First-principles data

Calculations on triclinic C10H7BrN2O2 in P-1 with r2SCAN+rVV10 yield a ΔE_hull of 346 meV/atom, an E_coh per atom of 5.11 eV/atom and a calculated density of 1.90 g cm⁻³. Calculations on orthorhombic Pt3BaGeP in Cmcm with r2SCAN yield an optical absorption per unit volume of a small spherical particle in water between 400 and 700 nm of 15 μm²/μm³ and an optical absorption per unit volume of a small spherical particle in water between 700 and 1350 nm of 5.6 μm²/μm³. Calculations on hexagonal Ba-Ir-Ga compound Ba2IrGa3 in P6_3/mmc with r2SCAN yield a free-carrier plasma frequency of 3.42 eV, a v_F,rms of 4.18 ×10⁵ m/s, a resistivity–mean free path product (ρλ) of 19.2 ×10⁻¹⁶ Ω m², a lowest free-carrier plasma energy of 2.97 eV, a maximum plasma frequency of 4.18 eV and a best-axis ρλ of 12.8 ×10⁻¹⁶ Ω m². Calculations on rhombohedral AgSn2Te4 (silver tin telluride) in R-3m with r2SCAN+rVV10 yield an unscreened Drude plasma energy of 3.24 eV, a smallest principal Drude plasma energy ħω_p of 2.32 eV, a ħω of the lowest plasmon of 6.73 eV, a solar-weighted absorptance of an optically thick sample of 53 %, a fraction of daylight transmitted by a 10-nm-thick film of 35 % and a width of the hyperbolic frequency range of 0.00 eV.